DFT results

ZnCd2O3 (Cmc21) / r2SCAN+rVV10 / effective mass of electrons 0.07 mₑ